BaAu₂GeSe₂S₂ (space group C2), 197Au Mössbauer spectroscopy by r2SCAN+rVV10 -> Au Mössbauer ΔE_Q -4.52 mm/s, principal EFG component V_zz at the Au site -42.6 ×10²¹ V/m², asymmetry parameter η of the Au EFG tensor 0.06
Th₃SnN₃ (space group C2/m) by r2SCAN meta-GGA -> closest Th–N contact distance 2.31 Å, closest Th–Sn contact distance 3.45 Å
Y₂Rh₃IrSi₄ (space group P4̄m2) by r2SCAN meta-GGA -> principal EFG component V_zz at the Ir site 9.12 ×10²¹ V/m², asymmetry parameter η of the Ir EFG tensor 0.00, absolute value of the nuclear quadrupole coupling constant of iridium 180 MHz, highest NQR transition frequency for Ir 90.0 MHz
Pd8Pt2Sn (space group C2/m) by r2SCAN meta-GGA -> principal EFG component V_zz at the Pt site -5.66 ×10²¹ V/m², asymmetry parameter η of the Pt EFG tensor 0.13
Pd3Au3Zn2 (space group P-62m) by r2SCAN meta-GGA -> absolute value of the nuclear quadrupole coupling constant of gold 90.2 MHz, highest NQR transition frequency for Au 45.1 MHz
Rb₂CuV₂O₄(PO₄)₂ (space group P2₁/c), at 300 K by r2SCAN meta-GGA -> phonon frequency below which 50% of the heat is carried 61 1/cm
Fe₂CuGa (space group I4/mmm) by r2SCAN with spin–orbit coupling -> magnetocrystalline anisotropy constant 0.46 MJ/m³, magnetic anisotropy ΔE 0.069 meV per magnetic atom, magnetocrystalline anisotropy field μ₀H_A 0.94 T, dimensionless magnetic hardness (κ) 0.62, upper limit of the energy product 295 kJ/m³
Ti4Nb3Pd (space group Pmmm) by r2SCAN meta-GGA (remark: The state that began with all its spins parallel has moments of quite other sizes, and lies 6.7 meV per spin above this order in r2SCAN, which is far less than in the model. So its spins don't follow the model, and none of these values can be relied on) -> spin-wave velocity along the fastest direction 39 km/s, lowest spin-wave speed c_min 25 km/s